diamond cubic Si [Fd-3m], Sn on Si's site next to interstitial N, net spin 0 μB at charge +1 and 1 μB at charge 0; DD-r2SCAN + one-dimensional multiphonon theory with HSE06 coupling (remark: other routes probably dominate; such values missed their lab check badly, and real capture can be far faster); hole-capture cross section of the 0 charge state at 300 K, direct multiphonon process: 2.7e-21 cm²
zinc blende GaAs, pair made of a Si atom occupying an As lattice site and a Te atom occupying an As lattice site, in its lowest form at each charge; DD-r2SCAN; lowest eigenvalue of the elastic dipole tensor in charge state 0 (positive for lattice expansion): 5.5 eV; intermediate eigenvalue of the elastic dipole tensor in charge state 0 (positive for lattice expansion): 5.5 eV; maximum eigenvalue of the elastic dipole tensor Pij for q = 0 (positive = expansive): 5.6 eV
O vacancy near the interface of amorphous SiO2 on single-layer MoS2, 3.5 Å into the amorphous SiO2 from interface 2, at a site bonded to 2 Si; HSE06+D3(BJ) (remark: one site in one model; includes a wider rearrangement of the stack; not converged with the cell's size; this method missed its lab check); effective correlation energy U_eff at charge state +1: -0.69 eV
gas-phase dissociative ionization e⁻ + Nb(NMe2) → Nb + NMe2⁺ (rearranged) + 2 e⁻; r2SCAN-D4//ωB97X-D3(BJ) (remark: not checked against measurements); thermodynamic threshold (T = 0 K): 9.33 eV